the O + Cd system (two neutral atoms in free space) (lowest-lying state found, unrestricted orbitals) was studied in scalar-relativistic CCSD(T) (remark: unlike r2SCAN's), where its number of spin-up minus spin-down electrons with the atoms 2 Å apart equals 0.00. the H + Ge system (two neutral atoms in free space) (lowest-lying state found, unrestricted orbitals) was studied in scalar-relativistic ωB97M-V (remark: unlike r2SCAN's), where its number of spin-up minus spin-down electrons with the atoms 0.6 Å apart equals 1. the Y + Sn system (two neutral atoms in free space) (lowest-lying state found, unrestricted orbitals) was studied in scalar-relativistic r2SCAN, where its number of spin-up minus spin-down electrons with the atoms 0.7 Å apart equals 3, its number of spin-up minus spin-down electrons with the atoms 0.8 Å apart equals 1, its number of spin-up minus spin-down electrons with the atoms 0.9 Å apart equals 1, its number of spin-up minus spin-down electrons with the atoms 1 Å apart equals 1, its number of spin-up minus spin-down electrons with the atoms 1.1 Å apart equals 1 and its number of spin-up minus spin-down electrons with the atoms 1.2 Å apart equals 1. Within scalar-relativistic r2SCAN, the H + Ar system (two neutral atoms in free space) (lowest-lying state found, unrestricted orbitals) is found to have a number of spin-up minus spin-down electrons with the atoms 1.2 Å apart of 1, a number of spin-up minus spin-down electrons with the atoms 1.3 Å apart of 1, a number of spin-up minus spin-down electrons with the atoms 1.4 Å apart of 1, a number of spin-up minus spin-down electrons with the atoms 1.5 Å apart of 1, a number of spin-up minus spin-down electrons with the atoms 1.6 Å apart of 1 and a number of spin-up minus spin-down electrons with the atoms 1.8 Å apart of 1.